Computed values

According to HSEsol, an As dopant on a Ni site (As<sub>Ni</sub>) (site 2 of 3) in Ba<sub>6</sub>Ni<sub>5</sub>O<sub>15</sub> [R32, #155] (1 in 5) has a calculated E<sub>gap</sub> (HOMO-LUMO) of 1.654 eV, a total magnetic moment per cell of 3 μ_B and a largest single-site spin moment (m<sub>max</sub>) of 1.668 μ_B.